Computed values

Compound & Symmetry & System & Method & N(E) within ~0.4 eV of EF [states/eV per atom] \\
\hline
Sr₂MgIn₃Al₄ & P4̄m2, No. 115 & Ga atom occupying an Al lattice site (site 1 of 3), 1 in 16 & r²SCAN+rVV10 & 0.242 \\
BaAg₁₂ & C2/m, No. 12 & neutral Ag vacancy (site 1 of 3), 26-atom cell & rev-vdW-DF2 & 0.285 \\
SrPdGe₃ & I4mm, No. 107 & Au atom occupying a Pd lattice site, 1 in 5 & HSE12s & 0.276 \\
MgY4Rh5 & P4/mmm & Hf substituting for Y (14-fold site), 1 in 16 & GGA-PBEsol & 0.432 \\
Sr₃Mg₂In₉ & C2/m, No. 12 & Ag atom occupying an In lattice site (8-fold site), 1 in 18 & SG4 & 0.358 \\
Zr₄RhGe & I422, No. 97 & Y atom occupying a Zr lattice site, 1 in 16 & GGA-PBEsol & 0.986 \\
TaSn4S5Se5 & Cm & - & SG4 & 0.143 \\
Ti2W5C3N4 & P3m1 & P substituting for N (site 2 of 4), 8.33% P & r²SCAN & 0.349 \\